| Formula | Symmetry | System | Functional | Remark | Result |
|---|---|---|---|---|---|
| trigonal Al2CrHf3C2 | P3m1 | neutral N interstitial, 32-atom cell | r²SCAN | - | near-Fermi-level density of states (DOS, window half-width ≈ 0.4 eV) 0.350 states/eV per atom; spin polarization near the Fermi level 8.66 %; net magnetic moment of the simulation cell (spin only) 7.253 μB; largest local magnetic moment (spin contribution) 2.053 μB |
| monoclinic SiGeS4 | P2_1 | - | LDA | - | electron effective mass m* 0.79 m_0 |
| BaCaAl4Se4Te4 | C222 | - | r2SCAN+D3(BJ) | doubtful: it includes the strain energy of another functional's geometry | BaAl2Se2Te2–CaAl2Se2Te2 mixing energy (Cccm endmembers as reference) 2.509 meV atom⁻¹ |
| monoclinic PdPtTeSe3 (0 1 0) surface | Pc | 18.0 Å film | HSE12s | - | calculated band gap 0.00 eV |
| tetragonal MoV2Si | P4_2/mmc | - | r²SCAN | - | mean atomic volume 13.4 Å3/atom |
| triclinic Ni2TiHfSi8 | P1 | neutral vacancy on the Si sublattice (site 7 of 8), 36-atom cell | PBEsol | - | near-Fermi-level density of states (DOS, window half-width ≈ 0.4 eV) 0.414 states/eV per atom |
| rhombohedral TiTa6C7 | R-3m | N-on-C substitution (site 1 of 4), 3.57% N | PBEsol | - | near-Fermi-level density of states (DOS, window half-width ≈ 0.4 eV) 0.304 states/eV per atom |
| trigonal Zn2CdBe3Te6 | P3m1 | Br-on-Te substitution (site 2 of 6), 1 in 24 | r²SCAN | doubtful: the moment doesn't fit the electron count, so bands are partly filled on this k-mesh | net magnetic moment of the simulation cell (spin only) 0.557 μB; largest local magnetic moment (spin contribution) 0.042 μB |